{"compound": "beta-Si₃N₄", "system": "B at the Si position, neutral, 1 unpaired electron, 1e20 defects/cm³", "method": "PBEsol (partly with r²SCAN force constants) + T-matrix and Boltzmann transport", "remark": "the same calculation in r2SCAN missed its lab check; leaves out scattering by the defect's spin or reorientation; this method makes the pure crystal's conductivity far too high; sensitive to a small gap between the defect's levels", "average inverse relaxation time for phonon-defect scattering at 2 THz (force-constant change ΔK only) [ns⁻¹]": 0.55, "average inverse relaxation time for phonon-defect scattering at 3 THz (force-constant change ΔK only) [ns⁻¹]": 4.5, "average inverse relaxation time for phonon-defect scattering at 4 THz (force-constant change ΔK only) [ns⁻¹]": 5.3, "average inverse relaxation time for phonon-defect scattering at 6 THz (force-constant change ΔK only) [ns⁻¹]": 32, "average inverse relaxation time for phonon-defect scattering at 8 THz (force-constant change ΔK only) [ns⁻¹]": 60, "average inverse relaxation time for phonon-defect scattering at 12 THz (force-constant change ΔK only) [ns⁻¹]": 79}
{"compound": "InP", "system": "Ba at the In position, charge -1, no free-carrier scattering, 1e20 defects/cm³", "method": "r²SCAN + T-matrix and Boltzmann transport", "remark": "this method missed its lab check on dopants that give free carriers; the defect's scattering is probably a little low; rough, as an atom is too loosely held to be harmonic; its structure depends on the supercell's size", "average inverse relaxation time for phonon-defect scattering at 0.5 THz (force-constant change ΔK only) [ns⁻¹]": 1.9, "average inverse relaxation time for phonon-defect scattering at 1 THz (force-constant change ΔK only) [ns⁻¹]": 18, "average inverse relaxation time for phonon-defect scattering at 1.5 THz (force-constant change ΔK only) [ns⁻¹]": 60, "average inverse relaxation time for phonon-defect scattering at 2 THz (force-constant change ΔK only) [ns⁻¹]": 70, "average inverse relaxation time for phonon-defect scattering at 3 THz (force-constant change ΔK only) [ns⁻¹]": 45}
{"compound": "rutile SnO₂", "system": "S at the O position, neutral, 1e20 defects/cm³", "method": "HSE06 (partly with r²SCAN force constants) + T-matrix and Boltzmann transport", "remark": "the same calculation in r2SCAN missed its lab check", "average inverse relaxation time for phonon-defect scattering at 1.5 THz (force-constant change ΔK only) [ns⁻¹]": 0.73, "average inverse relaxation time for phonon-defect scattering at 2 THz (force-constant change ΔK only) [ns⁻¹]": 3.0, "average inverse relaxation time for phonon-defect scattering at 3 THz (force-constant change ΔK only) [ns⁻¹]": 53, "average inverse relaxation time for phonon-defect scattering at 4 THz (force-constant change ΔK only) [ns⁻¹]": 56, "average inverse relaxation time for phonon-defect scattering at 6 THz (force-constant change ΔK only) [ns⁻¹]": 62, "average inverse relaxation time for phonon-defect scattering at 8 THz (force-constant change ΔK only) [ns⁻¹]": 80}
{"compound": "zinc-blende BAs", "system": "W interstitial, neutral, 1e20 defects/cm³", "method": "HSE06 (partly with r²SCAN force constants) + T-matrix and Boltzmann transport", "remark": "the same calculation in r2SCAN missed its lab check; from a small supercell, whose images affect the defect strongly", "average inverse relaxation time for phonon-defect scattering at 1.5 THz (force-constant change ΔK only) [ns⁻¹]": 2.3, "average inverse relaxation time for phonon-defect scattering at 2 THz (force-constant change ΔK only) [ns⁻¹]": 11, "average inverse relaxation time for phonon-defect scattering at 3 THz (force-constant change ΔK only) [ns⁻¹]": 400, "average inverse relaxation time for phonon-defect scattering at 4 THz (force-constant change ΔK only) [ns⁻¹]": 95, "average inverse relaxation time for phonon-defect scattering at 6 THz (force-constant change ΔK only) [ns⁻¹]": 130, "average inverse relaxation time for phonon-defect scattering at 8 THz (force-constant change ΔK only) [ns⁻¹]": 160}
{"compound": "c-In₂O₃", "system": "Gd at the In position, C2-symmetric In site, neutral, 1e20 defects/cm³", "method": "HSE06 (partly with r²SCAN force constants) + T-matrix and Boltzmann transport", "remark": "the same calculation in r2SCAN missed its lab check", "average inverse relaxation time for phonon-defect scattering at 0.5 THz (force-constant change ΔK only) [ns⁻¹]": 0.0034, "average inverse relaxation time for phonon-defect scattering at 1 THz (force-constant change ΔK only) [ns⁻¹]": 0.053, "average inverse relaxation time for phonon-defect scattering at 1.5 THz (force-constant change ΔK only) [ns⁻¹]": 0.29, "average inverse relaxation time for phonon-defect scattering at 2 THz (force-constant change ΔK only) [ns⁻¹]": 1.2, "average inverse relaxation time for phonon-defect scattering at 3 THz (force-constant change ΔK only) [ns⁻¹]": 8.9, "average inverse relaxation time for phonon-defect scattering at 4 THz (force-constant change ΔK only) [ns⁻¹]": 8.6}
{"compound": "GaSb", "system": "Y at the Ga position, neutral, Y relaxed off the site, like an interstitial beside a vacancy, 1e20 defects/cm³", "method": "PBEsol (partly with r²SCAN force constants) + T-matrix and Boltzmann transport", "remark": "the same calculation in r2SCAN missed its lab check; from a small supercell, whose images affect the defect strongly; the host's gap nearly or wholly closes in this functional", "average inverse relaxation time for phonon-defect scattering at 0.5 THz (force-constant change ΔK only) [ns⁻¹]": 0.47, "average inverse relaxation time for phonon-defect scattering at 1 THz (force-constant change ΔK only) [ns⁻¹]": 49, "average inverse relaxation time for phonon-defect scattering at 1.5 THz (force-constant change ΔK only) [ns⁻¹]": 86, "average inverse relaxation time for phonon-defect scattering at 2 THz (force-constant change ΔK only) [ns⁻¹]": 130, "average inverse relaxation time for phonon-defect scattering at 3 THz (force-constant change ΔK only) [ns⁻¹]": 180}
{"compound": "GaN", "system": "Na at the Ga position, charge +1, 3 unpaired electrons, no free-carrier scattering, 1e20 defects/cm³", "method": "HSE06 (partly with r²SCAN force constants) + T-matrix and Boltzmann transport", "remark": "the same calculation in r2SCAN missed its lab check on dopants that give free carriers; the defect's scattering is probably a little low; leaves out scattering by the defect's spin or reorientation; the change in the bonds probably reaches beyond the atoms calculated; from a small supercell, whose images affect the defect strongly", "average inverse relaxation time for phonon-defect scattering at 1 THz (force-constant change ΔK only) [ns⁻¹]": 0.50, "average inverse relaxation time for phonon-defect scattering at 1.5 THz (force-constant change ΔK only) [ns⁻¹]": 3.0, "average inverse relaxation time for phonon-defect scattering at 2 THz (force-constant change ΔK only) [ns⁻¹]": 14, "average inverse relaxation time for phonon-defect scattering at 3 THz (force-constant change ΔK only) [ns⁻¹]": 230, "average inverse relaxation time for phonon-defect scattering at 4 THz (force-constant change ΔK only) [ns⁻¹]": 88, "average inverse relaxation time for phonon-defect scattering at 6 THz (force-constant change ΔK only) [ns⁻¹]": 100}
{"compound": "zinc-blende InAs", "space_group": "F-43m", "system": "H on As's site, neutral, H relaxed off the site, like an interstitial beside a vacancy, 1e20 defects/cm³", "method": "HSE06 (partly with r²SCAN force constants) + T-matrix and Boltzmann transport", "remark": "the same calculation in r2SCAN missed its lab check; from a small supercell, whose images affect the defect strongly", "average inverse relaxation time for phonon-defect scattering at 0.5 THz (force-constant change ΔK only) [ns⁻¹]": 0.38, "average inverse relaxation time for phonon-defect scattering at 1 THz (force-constant change ΔK only) [ns⁻¹]": 25, "average inverse relaxation time for phonon-defect scattering at 1.5 THz (force-constant change ΔK only) [ns⁻¹]": 73, "average inverse relaxation time for phonon-defect scattering at 2 THz (force-constant change ΔK only) [ns⁻¹]": 83}